First-principles data

| formula | symmetry | theory | result | experiment |
|---|---|---|---|---|
| TlAsTeO6 | P312 | AFQMC on the volume (with the RPA's size correction and r²SCAN's curve) | AFQMC atomic volume 15.29 A^3/atom; bulk modulus K calculated with AFQMC 54 GPa | - |
| Co4TaHf | P4/mmm, tetragonal | r2SCAN meta-GGA | net magnetization 0.00 Bohr magnetons per atom | - |
| MnFeO3 | C2/m | r2SCAN meta-GGA | calculated density 4.76 g cm⁻³; ΔE vs. competing phases 30 meV/atom; cohesive energy of the solid 5.13 eV per atom | MnFeO3 (bixbyite, Ia-3): density = 5.032 g/cm³ (X-ray) |
| Mg2TaO6B | Cmcm, orthorhombic | DD-r²SCANH with spin-orbit coupling | difference between the lowest direct and fundamental band gaps (E_dir − E_g) in DD-r2SCANH 0.00 eV | - |